First-principles data

crystal; space group; system; theory; result
A15 trimolybdenum silicide; -; -; SOGGA; DOS near EF (about ±0.4 eV) 0.488 states/eV per atom
In2AlPAs2; P1; neutral As interstitial, 24-atom cell; HSE06; "theoretical largest gap near EF 0.364 eV; theoretical energy separation between the highest filled and lowest empty states 0.000 eV"
Ga2PdLaSi; C2, #5; substitutional nickel on the silicon site, 1/5 substitution; PET-OMat-S (machine-learned potential); substitutional energy 0.4 eV
Al4Pt7Ni; Pm, #6; -; PBEsol; mean atomic volume 14 Å3/atom